DFT results

TaPd8 (space group I4/mmm), (100) surface, 8.2 Å film / PBEsol+DMFT / maximum long-time d-shell magnetic moment in the paramagnetic phase 0.044 μ_B / largest instantaneous d-shell moment m_inst 0.730 μ_B / mass enhancement m*/m 1.049